| compound | symmetry | system | method | remark | result |
|---|---|---|---|---|---|
| the gas-phase reaction Rh(iPr-amd)(CO)2 + NH3 → Rh(NH2)(CO)2 + HiPr-amd | - | iPr-amd: N,N'-diisopropylacetamidinato | transition-state theory on r²SCAN-D4//PBE0-D3(BJ) | not checked against measurements; the saddle lies below the separated products; the barrier from the reactants' complex may be much higher | common logarithm of the pseudo-unimolecular rate constant in s⁻¹ at 200 °C with the co-reactant at 100 Pa -5.5; common logarithm of the pseudo-unimolecular rate constant in s⁻¹ at 300 °C with the co-reactant at 100 Pa -2.9; common logarithm of the pseudo-unimolecular rate constant in s⁻¹ at 400 °C with the co-reactant at 100 Pa -1.0 |
| H-passivated Si(001)-(2×1) with +1.5% biaxial in-plane strain | - | reaction H* + H* → H2(g) (recombinative desorption) at neighbouring atoms of two dimers in one row (Si-H and Si-H), 2.44 nm² slab cell | ωB97M-V//r²SCAN+rVV10 | r2SCAN+rVV10 missed its lab check on barriers | activation energy 2.86 eV; energy barrier of the reverse surface reaction, from adsorbed products 0.23 eV; effective energy barrier including the desorption step (largest climb from any state to any later state) 2.86 eV |
| silicon carbide | P63mc | Na interstitial at a 1SSF(3,1) on (0001), 4H polytype, Zhdanov stacking sequence running towards the silicon face, in the +1 charge state | r²SCAN (VASP) | - | Bader charge of Na at the lowest-energy site in or adjacent to the fault 0.7 e; distance from Na to its nearest C neighbor at the most energetically favorable site within or next to the fault 2.087 Å; sodium Bader net charge away from the fault (bulk-like site) 0.7 e; minimum Na–C distance far from the fault plane 2.087 Å |
| bare m-HfO2(-111) surface | - | etch step *HfCl + HCl(g) → *HfCl-Cl + H (on 1 O) (HCl splitting its H-Cl bond; once the site has reacted with 1 HCl), lateral cell area of 1.31 nm² | HSE06-D3(BJ)//r²SCAN+rVV10 | not checked against measurements; a higher saddle may lie on the way; a lower path may exist; the saddle covers only a later part of the step | ΔE‡ relative to the initial state 0.47 eV; transition state energy with respect to the separated reactants -0.78 eV |